At the level of a mean-field microkinetic model on RPBE//rev-vdW-DF2 (worse than guessing on published processes), thermal ALD of Pt on Pt(111) from Pt(CH3)3Cp, then O2, then CH3OH (doses: 10 Pa for 2 s then 100 Pa for 10 s then 100 Pa for 10 s, with 5 s purges) (remark: this model missed its lab check; depends on steps whose barriers are unknown; the precursor already loosens a ligand as it lands; the model has no sink for the precursor's carbon, so any that stays limits growth; etching; that may be false, as this functional puts deposition too far uphill; etching may be this functional's error) shows a net per-cycle Pt growth at 300 °C of -0.25 atoms/nm² and a net per-cycle Pt growth at 400 °C of -3.1 atoms/nm².